Calculated properties

Within r2SCAN meta-GGA, an Os-on-Si substitution in beta-Si3N4 in #176 (M_tot = 1 μ_B at q = -1, M_tot = 0 μ_B at q = -2, metastable state at q = -1) (remark: one charge is never the lowest (negative U); the spin is unsure; such values missed their lab check) is found to have a Franck–Condon relaxation energy in charge state -1 after a vertical transition from charge state -2 of 0.68 eV, a dimensionless Huang–Rhys coupling constant S for the defect relaxing in charge state -1 from its charge -2 geometry of 18, an effective phonon frequency ħΩ for charge state -1 in the -1/-2 configuration coordinate diagram of 28 meV, a Franck–Condon relaxation energy in charge state -2 after a vertical transition from charge state -1 of 0.77 eV, a dimensionless Huang–Rhys coupling constant S for the defect relaxing in charge state -2 from its charge -1 geometry of 21 and an effective phonon frequency ħΩ for charge state -2 in the -1/-2 configuration coordinate diagram of 30 meV.

Within DD-PBE0, hydrogen interstitial defect in a-In-Ga-O, In/Ga = 1/1 (N = 180 atoms, sample 7) (remark: a learned potential made the glass; the activation energy is too high, to judge by measurements) is found to have a percolation barrier for migration, referenced to the deepest site, charge +1 of 1.75 eV.

An O atom (bonded to 4 In; 3.56 Å from the defect) at interstitial H (charge -1; as H on metal; nearest metals In at 1.8 Å, In at 2.0 Å, In at 2.8 Å, In at 3.2 Å and In at 3.3 Å) in non-crystalline In2O3 was studied in LAK on r2SCAN geometries (remark: such values missed their lab check; a learned potential made the glass; usually not the lowest form at this charge; the sign means little, as η is near 1), where its ¹⁷O QCC (C_Q) equals 1.42 MHz.

The reaction Si-H + H2O → Si-OH + H2 of one molecule with one Si-H bond in hydrogenated amorphous silicon carbide (SiC:H) with 42% H (modelled as Si40C44H60) (at one 1.49 Å bond picked for a low transition state, with the attacked Si bonded to H at 1.49, C at 1.86, C at 1.90 and C at 1.92 Å, and the leaving H to 1 Si) was studied in r2SCAN+rVV10 (remark: the glass is a bond-switching model), where its ΔZPE of the pre-reaction complex (vs. free molecule + bare glass) equals 0.05 eV, its zero-point energy (ZPE) contribution to the transition state energy, referenced to the isolated molecule and the empty glass equals -0.04 eV and its ΔE_ZPE for the reaction of the free gas with the empty glass, with the by-product removed to the gas phase equals -0.16 eV.

Within RPBE at r2SCAN's lattice, a C–vacancy defect pair (C(N)–V(O)) in sinoite (Si2N2O) (charge 0, C1 symmetry, atom: the defect's C, with 3 Si as neighbours) is found to have an Einstein wavenumber ν̃_E in the stiffest direction with the remaining atoms held fixed of 867 cm^-1.

Within r2SCAN+rVV10, AlN(10-10), with one NH2 on each top Al and one H on each top N, after replacing 1.1 NH2 per nm² by Cl (cell area 0.93 nm²) is found to have an E_HOMO of the slab's top half (vs. vacuum level) of -5.60 eV and a lowest unoccupied eigenvalue of the upper half of the slab, aligned to the vacuum level of -1.21 eV.

Within ωB97M-V//r2SCAN+rVV10, the reaction [C2H3O2]* + MoCp2H2 → H* + [C2H3O2]MoH(C5H5)2* (MoCp2H2 = bis(cyclopentadienyl)dihydridomolybdenum) at a full inhibitor layer of acetic acid (bound by AcOH + OH* → C2H3O2* + H2O; 5.4 per nm²), less one molecule per cell, on a-Al2O3 slab with 7.2 surface OH per nm² (supercell area of 1.11 nm²) (remark: not checked against measurements; one patch of a glass that a learned potential made; the reference layer relaxed to a lower form; the slab has a lower form) is found to have a ΔEr for forming the adsorbed products from the non-interacting reactants of 1.06 eV.

A Li substitutional in Ir in #225 was studied in LAK + defect scattering theory (remark: spin-orbit coupling would change it), where its dρ_0/dc (c → 0) equals 4.15 μΩ cm per at.%.

A C–O defect pair (C(Si)–O(i)) in Si (charge 0, Cs symmetry, local vibrational mode: the highest of 5, an asymmetric Si-O-Si stretch) was studied in HSE06 at r2SCAN's lattice, where its ω_harm (64-site cell, 1 k-point) equals 1141 cm^-1.

Within r2SCAN ΔSCF on r2SCAN+rVV10 geometries, a surface Ru atom (bonded to 6 Al and 4 Ru, and to 2 C and Co of the adsorbate; 0.2 Å above the adsorbate-free surface's top heavy atom) beside intact adsorbed dicobalt hexacarbonyl tert-butylacetylene on pristine RuAl(110) (θ = 1.00 nm⁻²) (remark: its lab check passed, but had no case like this; its calibration, in a metal, may not carry over; at best metastable, as a reacted form is lower) is found to have an EB(Ru 3d5/2) (EF = 0, calibrated to one experimental line) of 279.32 eV.

Within r2SCAN on r2SCAN+rVV10 geometries, a C atom (in C6H14NSi; bonded to 3 H and C; one of 4 alike) of reacted SiH3(NiPr2) (split into C6H14NSi (on Ru) and 3 × H (on Ru)) on pristine Ru(0001) (θ = 0.99 nm⁻²) (remark: other products may be lower; the hole is probably overscreened in this small cell; a charge-transfer final state, so the main line may lie higher) is found to have a Bader atomic charge q(C) in the core-hole final state, hole charge counted of -1.12 e and a number of electrons gained by the adsorbate on core-hole formation from Bader analysis, which overestimates the charge transfer of 0.49.

Within ωB97M-V without VV10//ωB97X-D3(BJ), gaseous Rh(allyl)(CO) (name: (allyl)(carbonyl)rhodium) (remark: not checked against measurements) is found to have a mean static electronic polarizability ⟨α⟩ of 12.8 Å^3.

an isolated system of one neutral oxygen atom and one neutral barium atom (putative electronic ground state) was studied in scalar-relativistic r2SCAN, where its energy of the HOMO with the atoms 0.2 Å apart equals -2.82 eV, its energy of the HOMO with the atoms 0.25 Å apart equals -2.05 eV, its energy of the HOMO with the atoms 0.3 Å apart equals -3.59 eV, its energy of the HOMO with the atoms 0.35 Å apart equals -1.03 eV, its energy of the HOMO with the atoms 0.4 Å apart equals -2.41 eV and its energy of the HOMO with the atoms 0.45 Å apart equals -2.30 eV.

the reaction Ni(acac)* → Ni* + acac* on Ni/Si-terminated NiSi(111) (acac: acetylacetonate) was studied in rev-vdW-DF2 (remark: this method puts whole depositions too far uphill), where its ΔrE for separately adsorbed species equals -0.37 eV.

Within r2SCAN+rVV10, the Y-for-Al and O-for-N co-substitution pair at the (11-20) 180° domain wall of wurtzite-structure AlN (IDB in the armchair configuration, complex in the +1 charge state occupying (0.333, 0.667, 0) and (-0.333, 0.333, 0) of the nonpolar parent structure, one every 107 Å² of wall) (remark: not checked against measurements; uncorrected for its images' field, which can attract the wall) is found to have a binding energy of the defect to the domain wall, positive for attraction of 0.115 eV and an absolute value of the defect energy difference between the two domains of 0.000 eV.

An O atom (bonded to 2 In, 1 Ga and 1 Zn; 3.35 Å from the defect) at an O vacancy (charge +2; the missing O was bonded to 1 In, 1 Ga and 1 Zn; nearest metals Ga at 2.3 Å, In at 2.5 Å, Zn at 2.7 Å, Ga at 2.7 Å and Ga at 3.2 Å) in non-crystalline InGaZnO4 was studied in LAK on r2SCAN geometries (remark: such values missed their lab check; a learned potential made the glass), where its ¹⁷O QCC (C_Q) equals 2.14 MHz.